First-principles data

Task: estimate the r2SCAN + a Boltzmann size-effect model result for tetragonal WNi4 (I4/m) (J ⟂ [10-1] within the (111) surface plane, single crystal, Fuchs-Sondheimer-type diffuse surfaces with p = 0) (remark: not checked against measurements; its bulk resistivity comes from a calculation that missed its lab check).
Answer: resistivity at 295 K for a film thickness of 5 nm 46.8 μΩ-cm, resistivity at 295 K for a film thickness of 10 nm 38.3 μΩ-cm and resistivity at 295 K for a film thickness of 20 nm 34.1 μΩ-cm

Q: What does r2SCAN + a Boltzmann size-effect model give for tetragonal MoB (I41/amd) (J ⟂ [010] within the (100) surface plane, single crystal, Fuchs-Sondheimer-type diffuse surfaces with p = 0) (remark: not checked against measurements; its bulk resistivity comes from a calculation that missed its lab check)?
A: The resistivity at 295 K for a film thickness of 5 nm is 30.5 μΩ-cm, the resistivity at 295 K for a film thickness of 10 nm is 23.6 μΩ-cm and the resistivity at 295 K for a film thickness of 20 nm is 19.8 μΩ-cm.